{"compound": "Nb6O", "space_group": "C2/m, No. 12", "system": "carbon substitutional on oxygen, sublattice concentration 1/4", "method": "r2SCAN meta-GGA", "electronic density of states near the Fermi level (within about 0.4 eV) [states/eV per atom]": 0.707}
{"compound": "CoNi5Al9", "space_group": "R3, No. 146", "method": "r2SCAN meta-GGA", "ρ [g/cc]": 4.896, "average nearest-neighbour interatomic distance [Å]": 2.413, "lattice constant a [Å]": 6.922, "unit cell dimension c [Å]": 14.60, "Co–neighbour distance averaged over the 11 closest atoms [Å]": 2.512, "Ni–neighbour distance averaged over the 11 closest atoms [Å]": 2.529}
{"compound": "LaY5Al4", "space_group": "P4/mmm, No. 123", "method": "GGA-PBEsol", "frequency of the lowest Γ-point optical mode (negative values denote imaginary frequencies) [cm^-1]": 56.33}
{"compound": "Ca4PoTe3", "space_group": "Pm-3m, No. 221", "method": "r2SCAN meta-GGA", "bulk modulus K [GPa]": 39}
{"compound": "Sr2Cu4GeAs3", "space_group": "P-4m2, No. 115", "method": "HSE06 hybrid DFT", "electronic density of states near the Fermi level (within about 0.4 eV) [states/eV per atom]": 0.250}
{"compound": "TiHf2NbO8", "space_group": "Cmm2", "method": "HSE06 hybrid DFT", "electronic density of states near the Fermi level (within about 0.4 eV) [states/eV per atom]": 0.017, "largest local spin magnetic moment μ_spin [μB]": 0.709}
{"compound": "MgCdAgCu", "space_group": "F222, No. 22", "method": "DFT-LDA", "electronic density of states near the Fermi level (within about 0.4 eV) [states/eV per atom]": 0.276}
{"compound": "Cu2HfSe3", "space_group": "P21/m, No. 11", "method": "r2SCAN meta-GGA", "mean nearest-neighbour distance of Se [Å]": 2.391}